Simulation summary

1. orthorhombic Cu2CdGeS4(110) deposited on cubic BaS(100): r2SCAN+rVV10 work of separation 0.48 J/m², shortest distance across 2.53 Å, interface dipole 1.06 eV
2. film of ZrIr2 on Si(110): r2SCAN interface energy -0.05 J/m²
3. amorphous SiO2/predominantly crystalline HfO2 with an oxide layer of 75% gallium and 25% germanium: r2SCAN (remark: a learned potential made the glass) threshold shift 0.175 V, added thickness 2.199 Å, energy per cation from its crystalline oxide 0.315 eV
4. hexagonal YCu5(0001)/orthorhombic MgB4(100): r2SCAN+rVV10 with HSE06 band edges (remark: this method failed a lab check: a barrier's change between two metals on one substrate) electron barrier 0.97 eV, hole barrier -0.30 eV
5. bct In(101) deposited on hexagonal MoTe2(0001): r2SCAN+rVV10 (remark: this method failed a lab check: work of separation) work of separation 0.47 J/m²
6. Ti-for-Mo substitution at the MoSi2/Si interface, MoSi2(110) ∥ Si(001), impurity sheet density 1.12×10¹⁴ cm⁻²: HSE06 (remark: another sort of site lies lower; an idealized interface; the same calculation in r2SCAN failed its lab check) electron barrier 0.76 eV, hole barrier 0.39 eV
7. Pnma LaLuO3(001) on P4/nmm LaOCl(001): r2SCAN+rVV10 work of separation 0.65 J/m², shortest distance across 2.44 Å, interface dipole -0.92 eV
8. orthorhombic ZrPtGe(100) deposited on hexagonal Co(10-10): r2SCAN+rVV10 work of separation 3.94 J/m², shortest distance across 2.49 Å, contact potential -1.18 eV
9. film of W on AlN(000-1): r2SCAN with HSE06 band edges (remark: this method failed its lab check) electron barrier 2.44 eV, hole barrier 3.17 eV
10. Fm-3m Mg2Sn(110) on Pnma LaLuO3(100): r2SCAN+rVV10 work of separation 1.09 J/m², shortest distance across 1.99 Å, interface dipole 1.88 eV
11. tetragonal La2O2Te(103) deposited on trigonal CaMg2Sb2(0001): r2SCAN+rVV10 work of separation 0.95 J/m², shortest distance across 2.01 Å, interface dipole -0.68 eV
12. film of ZrSi on diamond(110): r2SCAN interface energy 3.87 J/m²
13. amorphous Zr0.8Ta0.2O2.1/Si3Ge interface: r2SCAN (remark: a learned potential made the glass; this method failed its lab check) insulator density 5.717 g/cm³, insulator's optical permittivity 4.377
14. rutile-type IrO2(100) deposited on monoclinic AlGa3N4(010) [wurtzite (11-20)]: r2SCAN+rVV10 (remark: this method failed a lab check: work of separation) work of separation 2.42 J/m²
15. hexagonal Hf(0001) deposited on cubic SrTiO3(100): r2SCAN+rVV10 shortest distance across 2.14 Å, interface dipole 0.65 eV
16. amorphous Ti0.8Si0.2O2/4H-SiC interface: r2SCAN with hybrid band edges (remark: a learned potential made the glass) hole barrier 2.123 eV
17. film of largely disordered Mo3Ca on amorphous Al2O3, with 7 O/nm² at the interface: r2SCAN with HSE06 band edges (remark: a learned potential made the glass; doubtful) hole barrier 4.864 eV
18. amorphous Mg0.8Hf0.2O0.87N0.22/Ge interface: dielectric-dependent PBE0 (remark: a learned potential made the glass; this method failed its lab check) calculated insulator gap 4.238 eV
19. SrSnO3/Ba0.5Sr0.5ZrO3 on Ba0.5Sr0.5ZrO3(001): a dielectric-dependent hybrid + spin-orbit coupling (remark: this method failed a lab check: barrier for electrons) electron barrier from the first layer into the second 1.816 eV
20. amorphous Ta2Zr2O9/4H-SiC interface: r2SCAN (remark: a learned potential made the glass) insulator density 6.254 g/cm³, insulator's optical permittivity 4.120
21. P2/c MgWO4(010) on P41212 TeO2(101): r2SCAN+rVV10 work of separation 0.66 J/m², shortest distance across 2.18 Å, interface dipole 0.45 eV
22. face-centered cubic Pd(110) deposited on tetragonal SnO2(110): r2SCAN+rVV10 (remark: this method failed a lab check: work of separation) work of separation 1.66 J/m²
23. chalcopyrite CuBS2(101) deposited on rhombohedral Al2O3(01-12): r2SCAN+rVV10 work of separation 0.76 J/m², shortest distance across 1.98 Å, interface dipole 0.86 eV
24. Pt(001)/TiO2(110) (rutile structure) interface: r2SCAN+rVV10 spacing 1.75 Å
25. film of cubic PbTe(111) on hexagonal MoTe2(0001): r2SCAN+rVV10 with HSE06 band edges valence offset (film less substrate) 0.73 eV
26. N in place of As at the interface of In0.5Al0.5As on In0.5Ga0.5As(001), 1.44×10¹⁴ per cm²: HSE06 segregation energy (from the interior of In0.5Ga0.5As) -0.66 eV, segregation energy (from the interior of In0.5Al0.5As) -0.01 eV, partition energy (inside In0.5Al0.5As less inside In0.5Ga0.5As) -0.64 eV, shift of the band offsets (In0.5Al0.5As less In0.5Ga0.5As) 0.02 eV
27. Fe_Ga substitutional defect at the interface between Au(001) and β-Ga2O3(100), impurity sheet density 2.83×10¹⁴ cm⁻²: r2SCAN (remark: an idealized interface; this method failed its lab check on Si and Ge) segregation energy (from the interior of β-Ga2O3) -0.23 eV, shift of the electron barrier (doped less clean) 0.31 eV
28. amorphous Ta0.7Sc0.3O2.2 on 4H-SiC: dielectric-dependent PBE0 (remark: a learned potential made the glass) calculated insulator gap 5.830 eV
29. SrSnO3/K0.5Na0.5NbO3 heterojunction on Ba0.5Pb0.5Hf0.25Ti0.75O3(001): a dielectric-dependent hybrid + spin-orbit coupling (remark: this method failed a lab check: barrier for electrons) electron barrier from the first layer into the second -0.791 eV
30. film of cubic Si(110) on tetragonal ZnSiAs2(110): r2SCAN+rVV10 (remark: not checked against measurements) valence offset (film less substrate) 0.07 eV, conduction offset (film less substrate) -0.52 eV
31. film of Sr3Sn on amorphous SiO2: r2SCAN (remark: a learned potential made the glass) effective work function 2.781 eV, work function of the parted electrode 2.534 eV
32. orthorhombic Ir3Si4(100) deposited on orthorhombic BaB2Se6(001): r2SCAN+rVV10 (remark: this method failed a lab check: work of separation) work of separation 1.14 J/m²